a free-standing (-111) film of 6 cation layers cut from monoclinic (P21/c) Hf0.5Zr0.5O2, Hf and Zr in alternate planes, bare, doped with 2 Ga for Hf and 1 O vacancy per 44 Å² cell, dopants in the middle layers by LDA on r2SCAN+rVV10 geometries (remark: not checked against measurements) => dopant solution energy per Ga atom, β-Ga2O3 consumed and monoclinic HfO2 released 1.309 eV per Ga, absolute value of the change in the vacuum potential jump on dopant incorporation 0.11 eV